First-principles data

| crystal | case | method | remark | result |
|---|---|---|---|---|
| amorphous SiO2 with 4.1 OH per nm² | triisobutylaluminium adsorbed on a full inhibitor layer of (dimethylamino)trimethylsilane (bound by SiMe3(NMe2) + H* → SiC3H9* + C2H7N; 2.8 per nm²), less one molecule per cell,, 1.45 nm² cell | transition-state theory on r2SCAN+rVV10 | not checked against measurements; one patch of a glass that a learned potential made; the slab has a lower form; with estimated vibrations | Arrhenius activation energy of molecular desorption at 250 °C 1.03 eV; log₁₀ of the Arrhenius prefactor for desorption of the intact molecule, in s⁻¹, at 250 °C 20.9; log10 k_des (k_des in s⁻¹) for desorption of the intact molecule at 150 °C 8.6; log10 k_des (k_des in s⁻¹) for desorption of the intact molecule at 250 °C 11.0; log10 k_des (k_des in s⁻¹) for desorption of the intact molecule at 350 °C 12.6 |
| a-HfO2 with an OH site density of 6.7 sites/nm² | reaction O-H* + MoO2Cl2 → O-MoO2Cl* + HCl at a full inhibitor layer of bis(dimethylamino)dimethylsilane (bound by SiMe2(NMe2)2 + H* → SiC4H12N* + C2H7N; 1.7 per nm²), less one molecule per cell,, 1.19 nm² cell | r2SCAN+rVV10 | not checked against measurements; a lower path may exist; from a constrained structure, not a true saddle; includes a rearrangement of the surface; one patch of a glass that a learned potential made; the top may be a constrained point on the way into the layer | apparent barrier (transition state vs. separated reactants) -0.74 eV; change in transition-state energy on inhibition, inhibited minus uninhibited, most favourable site on each surface 0.37 eV |
| bare (100) face of TiN | reaction Ru(tmm)(CO)3 → Ru(tmm)(CO)2* + CO* (Ru(tmm)(CO)3 = tricarbonyl(trimethylenemethane)ruthenium) at a full inhibitor layer of imidazole (bound by imidazole → C3H3N2* + ½ H2; 3.9 per nm²), 1.78 nm² cell, gas at 10 Pa | transition-state theory on optB88-vdW//r2SCAN+rVV10 | not checked against measurements; from a constrained structure, not a true saddle; other bonds change too; the inhibitors move aside, over an unknown barrier; the product can fall back, so it assumes a further step that takes 1 s; with estimated vibrations | log₁₀ of the net reaction rate per surface site (s⁻¹) at 150 °C, side reactions ignored -22.7; log₁₀ of the net reaction rate per surface site (s⁻¹) at 250 °C, side reactions ignored -20.9; log₁₀ of the net reaction rate per surface site (s⁻¹) at 350 °C, side reactions ignored -19.7 |
| W(110), with half a layer of O in threefold hollows (2×1) | MoO2Cl2 adsorbed, 1.13 nm² cell | r2SCAN+rVV10 | a bond of the adsorbed molecule is much longer than in the gas | shortest distance from the molecule's Mo to the surface's W 2.63 Å; shortest distance from the molecule's O to the surface's W 2.08 Å; shortest distance from the molecule's Mo to the surface's O 2.23 Å; Δd_max(Mo–O)/d_0 upon adsorption 24 %; Bader charge of the adsorbate -1.37 e |
| clean Ru(10-10) | MoCl5 adsorbed on a full inhibitor layer of (dimethylamino)trimethylsilane (bound by SiMe3(NMe2) → SiC5H14N* + ½ H2; 2.2 per nm²), 0.92 nm² cell | transition-state theory on r2SCAN+rVV10 | not checked against measurements; r2SCAN+rVV10's magnetism here may be an artefact; with estimated vibrations | Arrhenius activation energy of molecular desorption at 400 °C 5.46 eV; log₁₀ of the Arrhenius prefactor for desorption of the intact molecule, in s⁻¹, at 400 °C 19.1; log10 k_des (k_des in s⁻¹) for desorption of the intact molecule at 250 °C -33.5; log10 k_des (k_des in s⁻¹) for desorption of the intact molecule at 400 °C -21.8; log10 k_des (k_des in s⁻¹) for desorption of the intact molecule at 550 °C -14.3 |